Computed values

| compound | case | functional | remark | net Mo growth per cycle at 400 °C [atoms/nm²] | net N growth per cycle at 400 °C [atoms/nm²] |
|---|---|---|---|---|---|
| Mo2N deposited by thermal ALD (MoO2Br2 pulse, then (CH3)3CNH2 pulse) on Mo/N-terminated β-Mo2N(001) | doses: 10 Pa for 2 s then 100 Pa for 10 s, with 5 s purges | a mean-field microkinetic model on optB88-vdW//rev-vdW-DF2 (worse than guessing on published processes) | this model missed its lab check; the model lacks some of a nitride's states, so a lack of growth may be false; no growth of Mo2N, with solid MoO2 favoured; that may be false, as this functional puts deposition too far uphill | 0.00 | 0.00 |